Calculated properties

Q: What does r²SCAN+rVV10 give for Sb [Im-3m]?
A: The DOS at E$_F$ is 0.59 per eV per atom.

Q: What does r²SCAN+rVV10 give for TlBiSnBr6 [P42nm]?
A: The V$_{zz}$ at the Sn nucleus is -2.24 ×10²¹ V/m² and the η of the EFG at Sn is 0.76.

Q: What does DFT-r2SCAN give for Ag4InGa3 [Imm2]?
A: The average volume of silver atoms by Bader partitioning is 19.4 Å³, the average volume of indium atoms by Bader partitioning is 20.2 Å³ and the average volume of gallium atoms by Bader partitioning is 17.2 Å³.

Task: estimate the DFT-HSE06 result for K4PoSe [P4/mmm].
Answer: calculated minimum vertical gap between the valence and conduction bands 2.45 eV, calculated fundamental gap including spin–orbit effects 1.82 eV and calculated minimum direct band gap with spin-orbit coupling 1.82 eV

Task: estimate the DFT-r2SCAN result for trigonal Mg$_3$Ta$_6$O$_{11}$ [P$\bar{3}$m1, #164].
Answer: CBM effective mass 1.40 m_e

Task: estimate the DFT-HSE06 result for CrHf3S8 [R-3m].
Answer: calculated bandgap energy 0.00 eV

Task: estimate the r²SCAN+U result for monoclinic KNpF$_5$ [C2/c, #15].
Answer: energy above hull (E$_{hull}$) 115 meV atom⁻¹ and density ρ 3.93 g cm⁻³

Task: estimate the DFT-r2SCAN result for Ti3Zn [I4/mmm].
Answer: interband part of Im ε(ω) at a photon energy of 0.5 eV 67, interband part of Im ε(ω) at a photon energy of 0.75 eV 50, interband part of Im ε(ω) at a photon energy of 1 eV 44, interband part of Im ε(ω) at a photon energy of 1.25 eV 35, interband part of Im ε(ω) at a photon energy of 1.5 eV 31 and interband part of Im ε(ω) at a photon energy of 2 eV 26

Task: estimate the DFT-HSE06 result for triclinic C$_{20}$H$_{18}$Cl$_4$N$_8$Pd$_2$ [P$\bar{1}$, #2].
Answer: calculated bandgap energy 3.89 eV

Task: estimate the r²SCAN+rVV10 result for monoclinic SrCa$_2$PbCl$_8$ [P2/m, #10].
Answer: effective mass of holes at an angle of 10° to [10$\bar{1}$] 0.75 m_e, m$_h$* (∥ b) 1.9 m_e and effective mass of holes at an angle of 12° to [101] 4.0 m_e

Task: estimate the DFT-r2SCAN result for tetragonal Sc$_2$ReSi$_2$ [P4/mbm, #127].
Answer: mean net atomic charge of Sc from Bader analysis 1.54 e, mean net atomic charge of Re from Bader analysis -0.99 e and mean net atomic charge of Si from Bader analysis -1.05 e

Task: estimate the DFT-r2SCAN result for cubic NaCeRhH$_6$ [F$\bar{4}$3m, #216].
Answer: colour parameter L* 44, CIELAB a* (+ red, − green) 0.00, CIELAB b* 6 and C* (CIELAB color) 6

Task: estimate the DFT-r2SCAN result for Zr2Pt9Bi [P4/mmm].
Answer: 4d-projected electron count per Zr site in the occupied bands 2.8, occupied Zr 4d band centre relative to E$_F$ -4.25 eV, 5d-projected electron count per Pt site in the occupied bands 9.0, occupied Pt 5d band centre relative to E$_F$ -3.82 eV, 6s-projected electron count per Bi site in the occupied bands 1.8 and occupied Bi 6s band centre relative to E$_F$ -11.76 eV

Task: estimate the DFT-r2SCAN result for tetragonal MnFePt$_6$ [P4/mmm, #123].
Answer: mean imaginary part of the interband dielectric function from 800 to 2500 nm 42

Q: What does DFT-r2SCAN give for orthorhombic CaPtCuAl$_5$ [Imm2, #44]?
A: The mean net atomic charge of Ca from Bader analysis is 1.41 e, the mean net atomic charge of Pt from Bader analysis is -4.28 e, the mean net atomic charge of Cu from Bader analysis is -2.93 e and the mean net atomic charge of Al from Bader analysis is 1.16 e.

Task: estimate the DFT-r2SCAN result for hexagonal Zr$_2$NbB$_6$ [P6/mmm, #191].
Answer: magnitude of the Nb quadrupole coupling constant 45.6 MHz, highest zero-field quadrupole resonance frequency of the Nb nuclei 7.60 MHz, V$_{zz}$ at the B nucleus -0.22 ×10²¹ V/m², η of the EFG at B 0.09, magnitude of the B quadrupole coupling constant 0.216 MHz and highest zero-field quadrupole resonance frequency of the B nuclei 0.108 MHz